crystal, symmetry, case, theory, remark, result
monoclinic BiBaPS4, "C2/m, monoclinic", on the lattice of BaBiBS4, r2SCAN, -, mean distance to the nearest neighbour 2.301 Å; mean distance from the P site to its 3 nearest neighbours 2.010 Å
δ′-Ti2N, I41/amd, "+2.25% biaxial strain in the (110) plane, other dimensions held", r2SCAN, -, mean distance to the nearest neighbour 2.074 Å; shortest distance from Ti to its first shell of neighbours 2.074 Å; longest distance from Ti to its first shell of neighbours 2.100 Å
orthorhombic Bi2InAlSc8N4, "Imm2, orthorhombic", "+3% biaxial strain in the (001) plane, other dimensions held", r2SCAN, -, mean distance to the nearest neighbour 2.474 Å; shortest distance from In to its first shell of neighbours 3.183 Å; longest distance from In to its first shell of neighbours 3.421 Å
monoclinic Au2I4BrCl, "Pm, monoclinic", on the lattice of Cu2I4BrCl, r2SCAN, -, mean distance to the nearest neighbour 2.572 Å; mean distance from the Au site to its 4 nearest neighbours 2.708 Å
triclinic Sn4Cd4PNAs6, "P1, triclinic", on the lattice of Zn4Sn4PNAs6, PBEsol, -, mean distance to the nearest neighbour 2.389 Å
C8H21NO4Se, P-1, on the lattice of C8H21NO4S, rVV10, -, mean distance to the nearest neighbour 1.152 Å; mean distance from the Se site to its 4 nearest neighbours 1.693 Å
W3CrO12, Cm, "+3% biaxial strain in the (001) plane, other dimensions held", r2SCAN, -, mean distance to the nearest neighbour 1.754 Å; shortest distance from W to its first shell of neighbours 1.748 Å; longest distance from W to its first shell of neighbours 2.291 Å
orthorhombic Au2SiSe3, "Cmc21, orthorhombic", on the lattice of Ag2SiSe3, r2SCAN, -, mean distance to the nearest neighbour 2.326 Å; mean distance from the Au site to its 4 nearest neighbours 2.876 Å
tetragonal ZnCdGeSe4, "I-4, tetragonal", "-4.5% biaxial strain in the (001) plane, other dimensions held", HSE06, -, mean distance to the nearest neighbour 2.395 Å; shortest distance from Ge to its first shell of neighbours 2.345 Å; longest distance from Ge to its first shell of neighbours 2.345 Å
hexagonal Zr8Y, "P6/mmm, hexagonal", on the lattice of ScZr8, r2SCAN, -, mean distance to the nearest neighbour 2.911 Å; mean distance from the Y site to its 14 nearest neighbours 3.330 Å
rhombohedral AlVTi5C3, "R3m, rhombohedral", "+1% uniaxial strain along [0001], other dimensions held", PBEsol, -, mean distance to the nearest neighbour 2.239 Å; shortest distance from Ti to its first shell of neighbours 2.048 Å; longest distance from Ti to its first shell of neighbours 2.170 Å
trigonal ScBN2, "P3m1, trigonal", on the lattice of AlBN2, r2SCAN+rVV10, -, mean distance to the nearest neighbour 1.780 Å; mean distance from the Sc site to its 3 nearest neighbours 1.907 Å
monoclinic TiTaSi4, "P2/c, monoclinic", "+1.5% biaxial strain in the (100) plane, other dimensions held", r2SCAN, -, mean distance to the nearest neighbour 2.557 Å; shortest distance from Ta to its first shell of neighbours 2.605 Å; longest distance from Ta to its first shell of neighbours 3.293 Å
orthorhombic HfNbTi2Si4, "Pmmm, orthorhombic", on the lattice of Ti2NbVSi4, r2SCAN, -, mean distance to the nearest neighbour 2.551 Å; mean distance from the Hf site to its 12 nearest neighbours 2.765 Å
trigonal Hg3Ti9CN2, "P-3m1, trigonal", on the lattice of Ti9Zn3CN2, r2SCAN, -, mean distance to the nearest neighbour 2.221 Å; mean distance from the Hg site to its 12 nearest neighbours 2.904 Å
Sr2IrPtSi2, P-4m2, +1.8% shear strain between [100] and [001], r2SCAN, -, mean distance to the nearest neighbour 2.680 Å; shortest distance from Sr to its first shell of neighbours 3.193 Å; longest distance from Sr to its first shell of neighbours 3.450 Å
cubic La2CaO4, "Fd-3m, cubic", on the lattice of CaY2O4, HSE06, -, mean distance to the nearest neighbour 2.227 Å; mean distance from the La site to its 6 nearest neighbours 2.337 Å
trigonal MgGeIn2O5, "P3m1, trigonal", on the lattice of CdGeIn2O5, r2SCAN+rVV10, -, mean distance to the nearest neighbour 2.192 Å; mean distance from the Mg site to its 6 nearest neighbours 2.224 Å
cubic ZnYb, "Pm-3m, cubic", on the lattice of YbPt, r2SCAN, doubtful, mean distance to the nearest neighbour 2.979 Å; mean distance from the Zn site to its 8 nearest neighbours 2.979 Å
wurtzite indium(III) antimonide, -, +1.12% shear strain between [11-20] and [0001], r2SCAN, -, mean distance to the nearest neighbour 2.834 Å; shortest distance from Sb to its first shell of neighbours 2.834 Å; longest distance from Sb to its first shell of neighbours 2.847 Å
rhombohedral Al2Zn3S5Se, "R3, rhombohedral", "+3% biaxial strain in the (0001) plane, other dimensions held", HSE06, -, mean distance to the nearest neighbour 2.319 Å; shortest distance from Se to its first shell of neighbours 2.409 Å; longest distance from Se to its first shell of neighbours 2.409 Å
tetragonal FeLaMg2Ba, "P4/mmm, tetragonal", "+2% biaxial strain in the (001) plane, other dimensions held", r2SCAN, -, mean distance to the nearest neighbour 2.812 Å; shortest distance from Fe to its first shell of neighbours 2.441 Å; longest distance from Fe to its first shell of neighbours 2.750 Å
trigonal Sn4CGe3, "P3m1, trigonal", +3.6% shear strain between [0001] and [1-100], r2SCAN, -, mean distance to the nearest neighbour 2.449 Å; shortest distance from Ge to its first shell of neighbours 2.495 Å; longest distance from Ge to its first shell of neighbours 2.670 Å
CrCo2, Cmcm, "+2% biaxial strain in the (001) plane, other dimensions held", r2SCAN, -, mean distance to the nearest neighbour 2.439 Å; shortest distance from Cr to its first shell of neighbours 2.441 Å; longest distance from Cr to its first shell of neighbours 2.520 Å